We ran r2SCAN+rVV10 on V_O at the 180° domain wall parallel to (100) in the polar orthorhombic Pca2₁ phase of HfO2 (same tetragonal distortion in both domains, no polar-layer offset, q = +2, defect at nonpolar parent coordinates (0.25, 0.25, 0.25), 4-coordinate O site, 51 Å² of DW per defect, DW motion without O leaving its cation tetrahedron) (remark: not checked against measurements; the fixed cell favours places midway through a step; depends on the cell's width; uncorrected for its images' field, which can attract the wall) and found that its energy barrier for the DW to step through the point defect, easy direction of motion is 0.026 eV, its migration barrier for the domain-wall step through the defect, harder direction is 0.235 eV, its overall barrier to wall passage through the defect, lower-barrier direction is 0.612 eV and its overall DW propagation barrier across the defect site (harder direction) is 0.629 eV. We ran LDA on r2SCAN+rVV10 geometries on a hydrogen ion (H⁺, N–H bonded) at a wurtzite GaN 180° DW (wall plane (21-30)) (IDB* structure, kink-kink separation 2.5 cells, kink-mediated wall motion using the existing kinks, defect charge state q = +1, areal density 1/(87 Å²) on the wall) (remark: not checked against measurements; uncorrected for its images' field, which can attract the wall) and found that its energy barrier for the DW to step through the point defect, easy direction of motion is 0.755 eV, its migration barrier for the domain-wall step through the defect, harder direction is 0.759 eV, its overall barrier to wall passage through the defect, lower-barrier direction is 1.764 eV and its overall DW propagation barrier across the defect site (harder direction) is 1.819 eV. When Al substituting for Hf paired with an O vacancy at the 180° domain wall on (010) in polar orthorhombic (Pca2₁) HfO2 (for a complex in the +1 charge state at (0, 0, 0) and (0.25, -0.25, 0.25) of the nonpolar parent cell, one per 53 Å² of wall, 3-fold oxygen site, tetragonal distortion inverted, polar layers in registry, Pbca-like wall advancing as O moves through the cation plane) is calculated with r2SCAN+rVV10 (remark: not checked against measurements; uncorrected for its images' field, which can attract the wall), the energy barrier for the DW to step through the point defect, easy direction of motion is 0.978 eV, the migration barrier for the domain-wall step through the defect, harder direction is 1.079 eV, the overall barrier to wall passage through the defect, lower-barrier direction is 1.141 eV and the overall DW propagation barrier across the defect site (harder direction) is 1.142 eV. When O on the N site at the 180° domain boundary on the (10-10) plane in wurtzite AlN (IDB* (zigzag), biaxial (0001) strain of +2%, defect charge state +1, areal density on the wall 1/(93 Å²), wall motion with no bowing or kinks allowed) is calculated with PBEsol on r2SCAN+rVV10 geometries (remark: not checked against measurements; uncorrected for its images' field, which can attract the wall), the energy barrier for the DW to step through the point defect, easy direction of motion is 2.129 eV, the migration barrier for the domain-wall step through the defect, harder direction is 2.297 eV, the overall barrier to wall passage through the defect, lower-barrier direction is 2.404 eV and the overall DW propagation barrier across the defect site (harder direction) is 2.412 eV. When Mg on the Al site at the 180° domain boundary on the (21-30) plane in wurtzite AlN (IDB* structure, kink-kink separation 2.5 cells, kink-mediated wall motion using the existing kinks, defect charge state q = -1, areal density 1/(123 Å²) on the wall) is calculated with r2SCAN+rVV10 (remark: not checked against measurements; uncorrected for its images' field, which can attract the wall), the energy barrier for the DW to step through the point defect, easy direction of motion is 1.215 eV, the migration barrier for the domain-wall step through the defect, harder direction is 1.223 eV, the overall barrier to wall passage through the defect, lower-barrier direction is 1.588 eV and the overall DW propagation barrier across the defect site (harder direction) is 1.623 eV. When Sr substituting for Hf paired with an O vacancy at the 180° domain wall on (010) in polar orthorhombic (Pca2₁) Hf0.5Zr0.5O2 (X2^- mode changes sign across the DW, polar layers unshifted (locally Pbca), [001] layered cation ordering, q = 0, pair at (0, 0, 0) and (0.25, -0.25, 0.25) in the nonpolar reference cell, O_3c site, 1 pair/53 Å² of DW, DW motion by O shifts across the cation plane) is calculated with PBEsol on r2SCAN+rVV10 geometries (remark: not checked against measurements), the energy barrier for the DW to step through the point defect, easy direction of motion is 0.778 eV, the migration barrier for the domain-wall step through the defect, harder direction is 0.960 eV, the overall barrier to wall passage through the defect, lower-barrier direction is 0.848 eV, the overall DW propagation barrier across the defect site (harder direction) is 0.960 eV and the pristine-wall migration barrier for the same area of wall is 0.729 eV. When Y on the Al site at the 180° domain boundary on the (21-30) plane in wurtzite AlN (defect of charge 0, one per 82 Å² of domain wall, +2% biaxial strain at right angles to the polar axis, IDB* advancing by moving its pre-existing kinks (one every 2½ cells)) is calculated with PBEsol on r2SCAN+rVV10 geometries (remark: not checked against measurements), the energy barrier for the DW to step through the point defect, easy direction of motion is 0.560 eV, the migration barrier for the domain-wall step through the defect, harder direction is 0.581 eV, the overall barrier to wall passage through the defect, lower-barrier direction is 0.910 eV, the overall DW propagation barrier across the defect site (harder direction) is 0.973 eV and the pristine-wall migration barrier for the same area of wall is 0.752 eV. When an O–H⁺ bonded proton at the (110)-plane 180° domain wall in Pca2₁ orthorhombic HfO2 (with the tetragonal pattern reversed and the polar layers in register, charge +1, defect at (0.25, 0.75, 0.25) of the non-polar parent's cell, 3-fold O site, one defect per 73 Å² of wall, wall moving with oxygen crossing the cation plane) is calculated with r2SCAN on r2SCAN+rVV10 geometries (remark: not checked against measurements; depends on the cell's width; a lower path may be missing; uncorrected for its images' field, which can attract the wall), the energy barrier for the DW to step through the point defect, easy direction of motion is 0.226 eV, the migration barrier for the domain-wall step through the defect, harder direction is 0.334 eV, the overall barrier to wall passage through the defect, lower-barrier direction is 0.438 eV and the overall DW propagation barrier across the defect site (harder direction) is 0.439 eV. When a proton bound to O at the 180° domain wall on (11-20) in R3c LiTaO3 (Y wall, defect charge +1 e, site (0.625, 0.875, 0.25) of the paraelectric rhombohedral parent cell, A_wall = 81 Å² per defect) is calculated with r2SCAN+rVV10 (remark: not checked against measurements; the defect changes its form as the wall passes; uncorrected for its images' field, which can attract the wall), the energy barrier for the DW to step through the point defect, easy direction of motion is 0.091 eV, the migration barrier for the domain-wall step through the defect, harder direction is 0.140 eV, the overall barrier to wall passage through the defect, lower-barrier direction is 0.533 eV and the overall DW propagation barrier across the defect site (harder direction) is 0.595 eV. When Ta in place of Hf paired with N in place of O at the 180° domain wall on (010) in polar orthorhombic (Pca21) HfO2 (for a complex in the 0 charge state at (0, 0, 0) and (0.25, -0.25, 0.25) of the nonpolar parent cell, one per 53 Å² of wall, 3-fold oxygen site, tetragonal distortion inverted, polar layers in registry, Pbca-like wall advancing as O moves through the cation plane) is calculated with LDA on r2SCAN+rVV10 geometries (remark: not checked against measurements), the energy barrier for the DW to step through the point defect, easy direction of motion is 0.851 eV, the migration barrier for the domain-wall step through the defect, harder direction is 0.945 eV, the overall barrier to wall passage through the defect, lower-barrier direction is 0.918 eV, the overall DW propagation barrier across the defect site (harder direction) is 0.945 eV and the pristine-wall migration barrier for the same area of wall is 0.840 eV. When Ti(Zr) substitutional point defect at the 180° domain wall with (010) wall plane in FE orthorhombic Pca2_1 ZrO2 (unflipped tetragonal distortion, zero polar-layer shift across the wall, q = 0, defect at x = 0, y = 0, z = 0 of the nonpolar parent cell, areal density 1/(54 Å²) on the wall, wall migration with oxygen remaining in the same tetrahedral hole) is calculated with r2SCAN on r2SCAN+rVV10 geometries (remark: not checked against measurements), the energy barrier for the DW to step through the point defect, easy direction of motion is 0.005 eV, the migration barrier for the domain-wall step through the defect, harder direction is 0.062 eV, the overall barrier to wall passage through the defect, lower-barrier direction is 0.246 eV, the overall DW propagation barrier across the defect site (harder direction) is 0.247 eV and the pristine-wall migration barrier for the same area of wall is 0.056 eV. When Sc(Hf) substitutional point defect at the 180° domain wall with (100) wall plane in FE orthorhombic Pca2_1 Hf0.5Zr0.5O2 (with the tetragonal pattern reversed and the polar layers in register, cations ordered in planes that alternate along c, charge -1, defect at (0, 0, 0) of the non-polar parent's cell, one defect per 51 Å² of wall, wall moving with oxygen crossing the cation plane) is calculated with HSE06 on r2SCAN+rVV10 geometries (remark: not checked against measurements; uncorrected for its images' field, which can attract the wall), the energy barrier for the DW to step through the point defect, easy direction of motion is 0.031 eV, the migration barrier for the domain-wall step through the defect, harder direction is 0.192 eV, the overall barrier to wall passage through the defect, lower-barrier direction is 0.186 eV and the overall DW propagation barrier across the defect site (harder direction) is 0.225 eV. When Gd in place of Hf at the 180° domain wall on (010) in polar orthorhombic (Pca21) HfO2 (with the tetragonal pattern reversed and the polar layers in register, which is locally Pbca, charge -1, defect at (0, 0, 0) of the non-polar parent's cell, one defect per 53 Å² of wall, wall moving with oxygen staying in its cation tetrahedron) is calculated with HSE06 on r2SCAN+rVV10 geometries (remark: not checked against measurements; uncorrected for its images' field, which can attract the wall), the energy barrier for the DW to step through the point defect, easy direction of motion is 1.786 eV, the migration barrier for the domain-wall step through the defect, harder direction is 1.824 eV, the overall barrier to wall passage through the defect, lower-barrier direction is 2.117 eV and the overall DW propagation barrier across the defect site (harder direction) is 2.165 eV. When Y(Hf) substitutional point defect at the 180° domain wall with (100) wall plane in FE orthorhombic Pca2_1 Hf0.5Zr0.5O2 (with the tetragonal pattern reversed and the polar layers in register, cations ordered in planes that alternate along c, charge -1, defect at (0, 0, 0) of the non-polar parent's cell, one defect per 51 Å² of wall, wall moving with oxygen crossing the cation plane) is calculated with r2SCAN+rVV10 (remark: not checked against measurements; uncorrected for its images' field, which can attract the wall), the energy barrier for the DW to step through the point defect, easy direction of motion is 0.018 eV, the migration barrier for the domain-wall step through the defect, harder direction is 0.170 eV, the overall barrier to wall passage through the defect, lower-barrier direction is 0.261 eV and the overall DW propagation barrier across the defect site (harder direction) is 0.261 eV. We ran r2SCAN on r2SCAN+rVV10 geometries on C on the N site at the 180° domain boundary on the (10-10) plane in wurtzite AlN (IDB* (zigzag), biaxial (0001) strain of +4%, defect charge state -1, areal density on the wall 1/(94 Å²), wall motion with no bowing or kinks allowed) (remark: not checked against measurements; uncorrected for its images' field, which can attract the wall) and found that its energy barrier for the DW to step through the point defect, easy direction of motion is 1.925 eV, its migration barrier for the domain-wall step through the defect, harder direction is 1.936 eV, its overall barrier to wall passage through the defect, lower-barrier direction is 2.092 eV and its overall DW propagation barrier across the defect site (harder direction) is 2.116 eV. When N(O) substitutional point defect at the 180° domain wall with (100) wall plane in FE orthorhombic Pca2_1 ZrO2 (with the tetragonal pattern reversed and the polar layers in register, charge -1, defect at (0.25, 0.25, 0.25) of the non-polar parent's cell, 4-fold O site, one defect per 51 Å² of wall, wall moving with oxygen crossing the cation plane) is calculated with PBEsol on r2SCAN+rVV10 geometries (remark: not checked against measurements; uncorrected for its images' field, which can attract the wall), the energy barrier for the DW to step through the point defect, easy direction of motion is 0.044 eV, the migration barrier for the domain-wall step through the defect, harder direction is 0.182 eV, the overall barrier to wall passage through the defect, lower-barrier direction is 0.236 eV and the overall DW propagation barrier across the defect site (harder direction) is 0.238 eV. When a nitrogen vacancy point defect sitting on the 180° wall between polar domains, wall plane (10-10), in AlN with the wurtzite (B4) structure (IDB* (zigzag), biaxial (0001) strain of -2%, defect charge state +1, areal density on the wall 1/(92 Å²), wall motion with no bowing or kinks allowed) is calculated with PBEsol on r2SCAN+rVV10 geometries (remark: not checked against measurements; uncorrected for its images' field, which can attract the wall), the energy barrier for the DW to step through the point defect, easy direction of motion is 3.029 eV, the migration barrier for the domain-wall step through the defect, harder direction is 3.303 eV, the overall barrier to wall passage through the defect, lower-barrier direction is 3.814 eV and the overall DW propagation barrier across the defect site (harder direction) is 3.829 eV. When N in place of O at the 180° domain wall on (100) in polar orthorhombic (Pca21) HfO2 (with the tetragonal pattern kept and the polar layers in register, charge -1, defect at (0.25, 0.25, 0.25) of the non-polar parent's cell, 4-fold O site, one defect per 51 Å² of wall, wall moving with oxygen staying in its cation tetrahedron) is calculated with r2SCAN on r2SCAN+rVV10 geometries (remark: not checked against measurements; the fixed cell favours places midway through a step; depends on the cell's width; uncorrected for its images' field, which can attract the wall), the energy barrier for the DW to step through the point defect, easy direction of motion is 0.359 eV, the migration barrier for the domain-wall step through the defect, harder direction is 0.363 eV, the overall barrier to wall passage through the defect, lower-barrier direction is 0.414 eV and the overall DW propagation barrier across the defect site (harder direction) is 0.460 eV. We ran LDA on r2SCAN+rVV10 geometries on Hf in place of Al at the 180° domain wall on (21-30) in wurtzite AlN (an IDB* with a kink every 2½ cells, whose step moves those kinks, at +2% biaxial strain across the polar axis, charge +1, one defect per 82 Å² of wall) (remark: not checked against measurements; uncorrected for its images' field, which can attract the wall) and found that its energy barrier for the DW to step through the point defect, easy direction of motion is 0.537 eV, its migration barrier for the domain-wall step through the defect, harder direction is 0.543 eV, its overall barrier to wall passage through the defect, lower-barrier direction is 0.900 eV and its overall DW propagation barrier across the defect site (harder direction) is 0.915 eV. We ran PBEsol on r2SCAN+rVV10 geometries on V in place of Nb at the 180° domain wall on (11-20) in R3c LiNbO3 (the Y wall, charge 0, defect at (0.5, 0.5, 0.5) of the non-polar parent's rhombohedral cell, one defect per 82 Å² of wall) (remark: not checked against measurements) and found that its energy barrier for the DW to step through the point defect, easy direction of motion is 0.269 eV, its migration barrier for the domain-wall step through the defect, harder direction is 0.270 eV, its overall barrier to wall passage through the defect, lower-barrier direction is 0.389 eV, its overall DW propagation barrier across the defect site (harder direction) is 0.389 eV and its pristine-wall migration barrier for the same area of wall is 0.172 eV. When an O–H⁺ bonded proton at the (010)-plane 180° domain wall in Pca2₁ orthorhombic Hf0.5Zr0.5O2 (cations ordered in alternating (001) layers, Pbca-type wall reversing the tetragonal pattern but keeping polar-layer registry, q = +1 defect on a 3-coordinate O site, (0.25, 0.75, 0.25) in the paraelectric parent cell, one per 53 Å² of wall, switching path with O going through the cation plane) is calculated with LDA on r2SCAN+rVV10 geometries (remark: not checked against measurements; uncorrected for its images' field, which can attract the wall), the energy barrier for the DW to step through the point defect, easy direction of motion is 0.730 eV, the migration barrier for the domain-wall step through the defect, harder direction is 0.775 eV, the overall barrier to wall passage through the defect, lower-barrier direction is 0.846 eV and the overall DW propagation barrier across the defect site (harder direction) is 0.863 eV. When wurtzite AlN with a pair of Sc atoms on Al sites at the 180° domain wall on (10-10) (inversion domain boundary of zigzag IDB* type, charge state 0, defect occupying (0.333, 0.667, 0) and (0.333, -0.333, 0) in paraelectric-cell coordinates, wall area per defect 93 Å², wall advancing as a flat plane) is calculated with r2SCAN+rVV10 (remark: not checked against measurements), the energy barrier for the DW to step through the point defect, easy direction of motion is 2.979 eV, the migration barrier for the domain-wall step through the defect, harder direction is 3.180 eV, the overall barrier to wall passage through the defect, lower-barrier direction is 3.209 eV, the overall DW propagation barrier across the defect site (harder direction) is 3.249 eV and the pristine-wall migration barrier for the same area of wall is 3.109 eV. We ran r2SCAN on r2SCAN+rVV10 geometries on Y substituting for Zr paired with an O vacancy at the 180° domain wall on (010) in polar orthorhombic (Pca2₁) ZrO2 (for a complex in the +1 charge state at (0, 0, 0) and (0.25, -0.25, 0.25) of the nonpolar parent cell, one per 54 Å² of wall, 3-fold oxygen site, tetragonal distortion inverted, polar layers in registry, Pbca-like wall advancing as O moves through the cation plane) (remark: not checked against measurements; the defect's form is only metastable; uncorrected for its images' field, which can attract the wall) and found that its energy barrier for the DW to step through the point defect, easy direction of motion is 0.879 eV, its migration barrier for the domain-wall step through the defect, harder direction is 0.955 eV, its overall barrier to wall passage through the defect, lower-barrier direction is 0.931 eV and its overall DW propagation barrier across the defect site (harder direction) is 0.955 eV. We ran LDA on r2SCAN+rVV10 geometries on Sc in place of Ga at the 180° domain wall on (21-30) in wurtzite GaN (an IDB* with a kink every 2½ cells, whose step moves those kinks, charge 0, one defect per 87 Å² of wall) (remark: not checked against measurements) and found that its energy barrier for the DW to step through the point defect, easy direction of motion is 0.936 eV, its migration barrier for the domain-wall step through the defect, harder direction is 0.940 eV, its overall barrier to wall passage through the defect, lower-barrier direction is 1.292 eV, its overall DW propagation barrier across the defect site (harder direction) is 1.319 eV and its pristine-wall migration barrier for the same area of wall is 1.146 eV.